HfZrO4 (space group Pc), Mg on Hf's site next to Si on Hf's site, polar orthorhombic phase, Hf and Zr in alternate (001) planes, charge -1, spin 1/2, about C1 symmetry, nucleus: O with 2 Hf at 2.08 to 2.15 Å, 1 Zr at 2.20 Å and 1 O at 2.34 Å, 2.34 Å from the atom with the most spin by r²SCAN on HSE06 geometries (remark: this charge is never the stable one; in a test radical the isotropic part was over 25% off the all-electron value) → ¹⁷O A_iso -50.9 MHz, anisotropic part b of the ¹⁷O hyperfine interaction (A∥ = a_iso + 2b) -39.0 MHz
ferroelectric orthorhombic hafnium(IV) oxide, zirconium–silicon complex (Zr_Hf–Si_Hf), charge +1, spin 1/2, about C1 symmetry, nucleus: O with 1 Si at 1.78 Å, 1 Hf at 2.48 Å and 1 Zr at 2.71 Å, with the most spin by PBEsol on HSE06 geometries (remark: the electron may be partly the host's own) → ¹⁷O A_iso -30.1 MHz, anisotropic part b of the ¹⁷O hyperfine interaction (A∥ = a_iso + 2b) -89.8 MHz, ¹⁷O quadrupole coupling constant -7.89 MHz, N↑ − N↓ in the atom's Voronoi cell 0.584 electrons